r²SCAN shifted to the HSE06 gap run on double perovskite Cs2NaEuF6 finished: direct absorption edge (α = 10 μm⁻¹) = 8.44 eV, α_direct at λ = 589 nm = 0.00 per μm, photovoltaic efficiency limit of a 0.5 μm film from direct optical transitions = 0.0 %
r²SCAN run on Sr3Al2(SeO3)6 [R-3c, #167] finished: avg. Bader charge (Sr) = 1.70 e, avg. Bader charge (Al) = 2.61 e, avg. Bader charge (Se) = 2.05 e, avg. Bader charge (O) = -1.26 e
r²SCAN run on Sc2MgPt2 [Immm, #71] finished: avg. Bader charge (Sc) = 1.60 e, avg. Bader charge (Mg) = 1.51 e, avg. Bader charge (Pt) = -2.36 e
r²SCAN+rVV10 shifted to the HSE06 gap run on C21H30AgF6Sb [R3, #146] finished: long-wavelength refractive index = 1.67, optical dielectric constant = 2.78, refractive index at 589 nm = 1.69, long-wavelength birefringence = 0.076, birefringence at 589 nm = 0.089, Abbe number = 40